Calculated properties

Within ωB97M-V//ωB97X-D3(BJ), gaseous GaCl2(StBu) (name: (tert-butanethiolato)dichlorogallium) is found to have a contribution of gallium 4s atomic orbitals to the molecular orbital holding the excess electron in the relaxed anion of 32 %, a contribution of gallium 4p atomic orbitals to the molecular orbital holding the excess electron in the relaxed anion of 22 %, a contribution of chlorine 3p atomic orbitals to the molecular orbital holding the excess electron in the relaxed anion of 19 %, a contribution of sulfur 3p atomic orbitals to the molecular orbital holding the excess electron in the relaxed anion of 17 %, a contribution from outside the free atoms' occupied shells to the extra electron's orbital in the optimised anion of 8 % and an rms radius of the anion orbital holding the extra electron after geometry relaxation of 2.2 Å.